Computed values

Task: estimate the DFT (r2SCAN) result for SiO₂ in P3₁21 (α-quartz type, relaxed shear deformation along [1̄21̄0] on (0001)) (remark: the indices depend on the axes' setting, which may be turned 180° about c from the usual one; past the first instability in r2SCAN).
Answer: minimum Si–O neighbour distance at the first stress maximum, over neighbours of the unstrained crystal 1.59 Å and longest Si-O distance among the unstrained crystal's neighbours, at the first peak of stress 1.63 Å